Ge3N4 (space group I-43d)
functional: PBE+D2
remark: doubtful: it includes the strain energy of another functional's geometry
formation energy: -0.1 eV atom⁻¹
experimental value: Ge3N4 (phase not stated): formation enthalpy = -15.1 kcal/mol (298 K)

W₃MoSe₂Te₆ (space group Pm, No. 6)
functional: LDA
remark: doubtful: it includes the strain energy of another functional's geometry
formation energy: -0.2 eV atom⁻¹